Calculated properties

compound & space group & system & method & result \\
\hline
TiAlAg2 & Cmcm & - & DFT (r2SCAN) & average distance from Al to its 12 nearest neighbors 2.860 Å \\
ordered Ti$_5$Al$_{0.5}$Ga$_{0.5}$ & C2/m & - & DFT (r2SCAN) & average distance from Al to its 12 nearest neighbors 2.865 Å; average distance from Ga to its 12 nearest neighbors 2.860 Å \\
ordered Fe$_2$Pt$_2$Al$_{0.5}$Ga$_{0.5}$ & P2/m & - & DFT (PBEsol) & average distance from Al to its 12 nearest neighbors 2.662 Å; average distance from Ga to its 12 nearest neighbors 2.670 Å \\
AlZrB$_4$ & Pmma & 2/2 SL & DFT (r2SCAN) & average distance from Al to its 12 nearest neighbors 2.456 Å \\